At the HSE06@PBE level, the (100) surface of Ga2AlAsSb2 [Imm2] (8.6 Å film) shows a VBM depth below vacuum of 4.97 eV.
At the PBE0@PBE level, a sheet of GeSiP2 [Cm] (1 layer) shows a VBM depth below vacuum of 6.37 eV.
According to r2SCAN, the (112̄0) face of rhombohedral Ba₂PCl [R3̄m] (thickness t = 4.6 Å) has a VBM depth below vacuum of 3.02 eV.
According to r2SCAN, the (0001) face of hexagonal diamond tin [P6₃/mmc] (15.2-Å-thick slab passivated with hydrogen) has a VBM depth below vacuum of 4.51 eV.
At the HSE06@PBE level, the (010) face of orthorhombic gold(III) oxide (Au₂O₃) [Fdd2] (thickness t = 6.4 Å) shows a VBM depth below vacuum of 7.36 eV.
According to HSE06@PBE, a two-dimensional crystal of rhombohedral Hg₃B₂O₆ [R3̄c] (1-layer slab) has a VBM depth below vacuum of 7.85 eV.
According to r2SCAN+rVV10, a two-dimensional crystal of trigonal WSSe [P3̄m1] (5 layers thick) (remark: doubtful) has a VBM depth below vacuum of 4.68 eV.
At the revPBE level, the (100) face of tetragonal GaPSe₄ [I4̄] (thickness t = 12.0 Å) shows a VBM depth below vacuum of 5.41 eV.
At the SCAN level, the (010) face of monoclinic ordered Na₀.₅Li₀.₅SbSe₂ [Cm] (thickness t = 11.5 Å) shows a VBM depth below vacuum of 4.90 eV.
According to HSE06@PBE, the (110) face of thortveitite-type indium disilicate (thickness t = 5.1 Å) has a VBM depth below vacuum of 8.64 eV.
At the r2SCAN level, the (101̄0) face of indium nitride (InN) (thickness t = 12.3 Å) shows a VBM depth below vacuum of 5.23 eV.
According to PBEsol, the (112̄0) face of trigonal CaCdZnSb₂ [P3m1] (thickness t = 4.5 Å) has a VBM depth below vacuum of 4.70 eV.